bare Ru(0001) vs. methylated a-SiO₂ as a SiOCH model (2.8 nm⁻² Si-CH₃, 1.4 nm⁻² OH), initial uptake of (2,4-dimethylpentadienyl)(ethylcyclopentadienyl)ruthenium after the inhibitor butanal (100 Pa; a layer with a one-molecule gap in each cell wherever it stays), 10 Pa precursor partial pressure | transition-state theory on optB88-vdW//r2SCAN+rVV10 (no better than guessing on published processes) (remark: r2SCAN+rVV10 missed its lab check on sticking probabilities; first steps on ideal surfaces, not a film's selectivity; one patch of a glass that a learned potential made; the slab may have a lower form; this approach missed its lab check on selectivity; uptake on Ru(0001) may be too high; uptake on SiOCH may be too low) | log10[uptake rate on Ru(0001) / uptake rate on SiOCH] at 250 °C 5.9 | log10[uptake rate on Ru(0001) / uptake rate on SiOCH] at 350 °C 4.6